Calculated properties

* Ag₃Pd₃Sb₂ [I4̄m2, no. 119]: MACE-MPA-0 (machine-learned potential) formation energy -0.20 eV/atom
* GeMg₂O₆Si [R3, no. 146]: LAK (remark: doubtful: it includes the strain energy of another functional's geometry) formation energy -2.68 eV/atom
* CuLi₂NbO₄ [P6̄m2, no. 187]: PBEsol formation energy -1.78 eV/atom
* CoAu2Ag [Pmm2]: LDA (remark: doubtful: it includes the strain energy of another functional's geometry) formation energy 0.34 eV/atom